ωB97M-V//r2SCAN+rVV10 run on amorphous SiO2 film surface with an areal OH density of 4.1/nm², reaction O-H* + Zr(NMe2)4 → O-Zr(NMe2)3* + HNMe2 (with further changes of bonds; Zr(NMe2)4 = tetrakis(dimethylamido)zirconium), 1.45 nm² cell (remark: not checked against measurements; one patch of a glass that a learned potential made; other bonds change too; the slab has a lower form) finished: reaction energy (from the separated reactants to the adsorbed products) = -3.36 eV, reaction energy (from the separated reactants to the separated products) = -2.03 eV, desorption energy of the gaseous product = 1.34 eV
optB88-vdW//rev-vdW-DF2 run on the reaction MoOCl4* → MoCl4* + O* on Mo/N-terminated β-Mo2N(001) (remark: this method puts whole depositions too far uphill) finished: reaction energy (each species adsorbed separately) = -0.34 eV
rev-vdW-DF2 run on Rh(CH2CHCCH2)* → Rh* + CH2CHCCH2* on the Rh(111) surface (remark: this method puts whole depositions too far uphill) finished: reaction energy (each species adsorbed separately) = 0.23 eV
r2SCAN+rVV10//rev-vdW-DF2 run on decomposition of surface-bound SiHF2 to surface-bound SiF2 and hydrogen adatom on Mo(111) (remark: not checked against measurements) finished: reaction energy (each species adsorbed separately) = -0.10 eV
rev-vdW-DF2 run on surface reaction CH2CHCHCH2* + O* ⟶ CH2CHCCH2* + OH* on the Ir(211) slab (remark: not checked against measurements) finished: reaction energy (each species adsorbed separately) = 0.49 eV
RPBE//rev-vdW-DF2 run on MoO(OH)(ads) → MoO2(ads) + H(ads) on hexagonal MoSi2(10-11) (Si termination) (remark: this method puts whole depositions too far uphill) finished: reaction energy (each species adsorbed separately) = -0.32 eV
r2SCAN+rVV10 run on bare TiN(100) slab, reaction C6H6 → C6H5* + H* (by C-H scission, on the surface's metal atoms), 1.16 nm² cell (remark: not checked against measurements; its electronic state is in doubt) finished: reaction energy (from the separated reactants to the adsorbed products) = 0.32 eV
optB88-vdW//r2SCAN+rVV10 run on bare (0001) face of ruthenium, reaction [C6H17N2Si]* + RuCp2 → C5H5* + [C6H17N2Si]Ru(C5H5)* (RuCp2 = bis(cyclopentadienyl)ruthenium) at a full inhibitor layer of bis(dimethylamino)dimethylsilane (bound by SiMe2(NMe2)2 → SiC6H17N2* + ½ H2; 1.9 per nm²), less one molecule per cell,, 1.57 nm² cell (remark: not checked against measurements) finished: reaction energy (from the separated reactants to the adsorbed products) = 0.30 eV
RPBE//r2SCAN+rVV10 run on β-Si3N4(0001) with 6.0 NH2 and 6.0 NH per nm², etch step (*N)2(*NH)Si(NH2) + HF(g) + HF(g) → (*N)2(*NH)SiF + HF(g) + NH3(g) (HF replacing NH2, with a second HF as the proton's relay), 1.50 nm² cell (remark: not checked against measurements) finished: reaction energy (from the separated reactants to the separated products) = -1.14 eV, reaction energy (from the separated reactants to the adsorbed products, before desorption) = -1.37 eV, desorption energy of both gaseous products = 0.22 eV
ωB97M-V//r2SCAN+rVV10 run on amorphous HfO2 film surface with an areal OH density of 6.7/nm², reaction O-H* + Hf(MeCp)2Me(OMe) → O-Hf(MeCp)2(OMe)* + CH4 (Hf(MeCp)2Me(OMe) = methoxo(methyl)bis(methylcyclopentadienyl)hafnium) at a full inhibitor layer of butylphosphonic acid (bound by BuPO3H2 + OH* → PC4H10O3* + H2O; 3.3 per nm²), 1.19 nm² cell (remark: not checked against measurements; a spectator ligand has slipped on or left its metal; one patch of a glass that a learned potential made; the separated products may be too high) finished: reaction energy (from the separated reactants to the separated products) = -0.39 eV
rev-vdW-DF2 on r2SCAN+rVV10 geometries run on a-SiN:H ([H] = 20 at.%, cell composition Si44N62H26), reaction Si-H + HBr → Si-Br + H2 of one molecule with one Si-H bond, mean over 3 typical bonds (remark: the same calculation in r2SCAN+rVV10 missed its lab check on reaction energies; the glass is a bond-switching model; many such bonds gave no path) finished: reaction energy (from the free gas and the empty glass, with the by-product removed to the gas, negative if favourable) = 0.03 eV
RPBE//rev-vdW-DF2 run on COOH* → CO* + OH* on Al/Ir-terminated IrAl(110) (remark: not checked against measurements) finished: reaction energy (each species adsorbed separately) = -0.81 eV
RPBE//rev-vdW-DF2 run on the reaction N2H4* + Br* → NH2NH* + HBr* on W(110) (remark: not checked against measurements) finished: reaction energy (each species adsorbed separately) = 1.12 eV
r2SCAN+rVV10 run on Si4O5N2 in non-crystalline form, reaction Si-O + H2O → Si-OH + H-O of one molecule with one Si-O bond, at one 1.61 Å bond picked as typical, with the attacked Si bonded to 3 O and 1 N, and the leaving O to 2 Si at an angle of 149° to the bond (remark: this method missed its lab check on reaction energies; a learned potential made the glass; other bonds change too) finished: reaction energy (from the free gas and the empty glass, negative if favourable) = 1.09 eV
RPBE//rev-vdW-DF2 run on the reaction CH3N(CH3)CH2CHN(CH2)CH3* → CH3N(CH3)CH2CHN(CH2)CH2* + H* on Si-terminated NiSi2(111) (remark: not checked against measurements) finished: reaction energy (each species adsorbed separately) = -0.30 eV
r2SCAN+rVV10//rev-vdW-DF2 run on reaction Ni(dmap)* → Ni(CH3N(CH2)CH2CH(CH3)O)* + H* on Ni-terminated δ-Ni2Si(100) (axes b < a < c), dmap: 1-dimethylamino-2-propoxide (remark: this method puts whole depositions too far uphill) finished: reaction energy (each species adsorbed separately) = 0.47 eV
rev-vdW-DF2//r2SCAN+rVV10 run on clean (10-10) face of Al0.5Ga0.5N, reaction NH3(g) → NH2* + H* (dissociative adsorption; NH2 goes to the Ga atom and H to the N atom) at two bonded surface atoms (bare Ga and bare N), 1.27 nm² cell (remark: not checked against measurements; one random arrangement of the alloy) finished: reaction energy (from the separated reactants to the product) = -1.87 eV
RPBE//rev-vdW-DF2 run on the reaction HCl* → Cl* + H* on Co/Si-terminated CoSi2(110) (remark: not checked against measurements) finished: reaction energy (each species adsorbed separately) = -0.92 eV
RPBE//rev-vdW-DF2 run on CH2CCCHCHC* dissociation to CHCCCHCHC* + H* on the NiSi(111) surface exposing both Ni and Si (remark: not checked against measurements) finished: reaction energy (each species adsorbed separately) = 0.17 eV
optB88-vdW//rev-vdW-DF2 run on reaction Me-amd* + HI* → HMe-amd* + I* on Cu(111), HMe-amd: N,N'-dimethylacetamidine, Me-amd: N,N'-dimethylacetamidinate (remark: not checked against measurements) finished: reaction energy (each species adsorbed separately) = -1.59 eV
r2SCAN+rVV10//rev-vdW-DF2 run on *SiCl2F → *SiClF + *Cl on t-WSi2(112) (tetragonal phase, Si-terminated) (remark: not checked against measurements) finished: reaction energy (each species adsorbed separately) = -0.38 eV
optB88-vdW//rev-vdW-DF2 run on CF3CHCHC(CF3)O* → CF3CCHC(CF3)O* + H* on the Al-terminated θ-CuAl2(001) surface (remark: not checked against measurements; the surface itself rearranges) finished: reaction energy (each species adsorbed separately) = 0.64 eV
optB88-vdW//rev-vdW-DF2 run on the reaction CH2NH* → CH2N* + H* on Ru/Si-terminated CsCl-type RuSi(110) (remark: not checked against measurements) finished: reaction energy (each species adsorbed separately) = -0.31 eV
optB88-vdW//rev-vdW-DF2 run on reaction Mo(CH3NCH2)(N(CH3)2)3* → Mo(N(CH3)2)3* + CH3NCH2* on Si-terminated Mo3Si(110) (remark: this method puts whole depositions too far uphill) finished: reaction energy (each species adsorbed separately) = -1.07 eV
r2SCAN+rVV10//rev-vdW-DF2 run on reaction Ta((CH3)3CN)(N(CH3)2)(NH)* → Ta((CH3)3CN)(N(CH3)2)N* + H* on N-terminated ε-TaN(10-11) (remark: this method puts whole depositions too far uphill) finished: reaction energy (each species adsorbed separately) = -0.57 eV
ωB97M-V//r2SCAN+rVV10 run on (111) surface of silicon with one H atop every top-layer Si atom, etch step (*Si)SiF3 + F2(g) → *SiF + SiF4(g) (F2 breaking the last Si-Si back bond; once the site has reacted with 2 HF), 1.15 nm² cell (remark: not checked against measurements) finished: reaction energy (from the separated reactants to the separated products) = -8.16 eV
r2SCAN+rVV10//rev-vdW-DF2 run on SiH2CH2CHCH2* → CH2CHCH2* + SiH2* over the Si-terminated (011) facet of PtSi (b < a < c) (remark: not checked against measurements) finished: reaction energy (each species adsorbed separately) = 0.05 eV
RPBE//rev-vdW-DF2 run on fragmentation of adsorbed Ru(CO)2 into Ru(CO) and CO adspecies on Al-terminated RuAl(100) (remark: this method puts whole depositions too far uphill) finished: reaction energy (each species adsorbed separately) = 1.35 eV
optB88-vdW//rev-vdW-DF2 run on reaction CN* → C* + N* on Si-terminated IrSi(011) (axes b < a < c) (remark: not checked against measurements) finished: reaction energy (each species adsorbed separately) = 2.19 eV
r2SCAN+rVV10//rev-vdW-DF2 run on SiHCl2* → SiCl2* + H* on Si-terminated TiSi(210) (b < c < a) (remark: not checked against measurements) finished: reaction energy (each species adsorbed separately) = 0.20 eV
ωB97M-V//r2SCAN+rVV10 run on hydroxylated anatase TiO2(001), with 4.7 terminal OH per nm², reaction O-H* + (O)2Ti(OiPr)2* → (O)3Ti(OiPr)* + iPrOH (later ligand exchange; following O-H* + Ti(OiPr)4 → O-Ti(OiPr)3* + iPrOH and then O-H* + O-Ti(OiPr)3* → (O)2Ti(OiPr)2* + iPrOH; the grafted Ti is bonded to two O of the surface), 1.28 nm² cell (remark: not checked against measurements) finished: reaction energy (to the separated products, at the best site found) = 0.95 eV
HSE06-D3(BJ)//r2SCAN+rVV10 run on amorphous Al2O3 (7.2 OH/nm²) after the reaction Mo(C6H6)2 → Mo(C6H6)* + C6H6, reaction Mo(C6H6)* + H2 → Mo(H2)* + C6H6 (with the co-reactant's H-H bond parted), 1.11 nm² cell (remark: not checked against measurements; one patch of a glass that a learned potential made; the precursor's own reaction is doubtful; the slab has a lower form) finished: reaction energy (from the separated reactants to the separated products) = 1.00 eV